Computed values

We ran r²SCAN on SiGe (F-43m) with Tl on 3.12% of the Si sites (7.3×10²⁰ cm⁻³) (ordered alloy, periodic array of neutral dopants, at the undoped r2SCAN lattice, no spin-orbit coupling) (remark: the same calculation in HSE06 missed its lab check) and found that its computed change in the band gap (undoped host with as many holes in jellium) is 0.016 eV, its optical effective mass (undoped host with as many holes in jellium) is 0.318 m_e and its unscreened plasma energy (undoped host with as many holes in jellium) is 1.78 eV. When Sb-substituted 3C-SiC (F-43m, 1.56% of the Si sublattice, dopant concentration 7.6×10²⁰ cm⁻³) (periodic array of neutral dopants, at the undoped r2SCAN lattice, no spin-orbit coupling) is calculated with r²SCAN (remark: the same calculation in HSE06 missed its lab check), the computed change in the band gap (undoped host with as many electrons in jellium) is -0.006 eV, the optical effective mass (undoped host with as many electrons in jellium) is 0.343 m_e and the unscreened plasma energy (undoped host with as many electrons in jellium) is 1.74 eV. We ran HSE06 on r2SCAN geometries on InGaZnO4 (R3m) with Zr on 11.1% of the In sites (1.4×10²¹ cm⁻³) (crystal with Ga and Zn in separate layers, periodic array of neutral dopants, at the undoped r2SCAN lattice, no spin-orbit coupling) (remark: this method missed its lab check) and found that its computed change in the band gap (undoped host with as many electrons in jellium) is -0.130 eV, its rise of the absorption edge (undoped host with as many electrons in jellium) is 1.257 eV, its optical effective mass (undoped host with as many electrons in jellium) is 0.443 m_e and its unscreened plasma energy (undoped host with as many electrons in jellium) is 2.06 eV. We ran HSE06 on r2SCAN geometries on 4H-SiC:As (P63mc, [As] = 1.3×10²¹ cm⁻³, 2.78% of C sites) (periodic array of neutral dopants, site beside 4 Si (hexagonal), at the undoped r2SCAN lattice, site symmetry 3m, no spin-orbit coupling) (remark: this method missed its lab check; another form is close in energy, and other methods may prefer it) and found that its computed change in the band gap (undoped host with as many electrons in jellium) is -0.046 eV, its optical effective mass (undoped host with as many electrons in jellium) is 0.427 m_e and its unscreened plasma energy (undoped host with as many electrons in jellium) is 2.08 eV. When R3m InGaZnO4 with Hf substituted for 6.25% of the In atoms (7.7×10²⁰ cm⁻³) (crystal with Ga and Zn in separate layers, periodic array of neutral dopants, at the undoped r2SCAN lattice, site symmetry 3m, no spin-orbit coupling) is calculated with r²SCAN (remark: the same calculation in HSE06 missed its lab check; another form is close in energy, and other methods may prefer it), the computed change in the band gap (undoped host with as many electrons in jellium) is -0.001 eV, the rise of the absorption edge (undoped host with as many electrons in jellium) is 1.007 eV, the optical effective mass (undoped host with as many electrons in jellium) is 0.390 m_e and the unscreened plasma energy (undoped host with as many electrons in jellium) is 1.65 eV.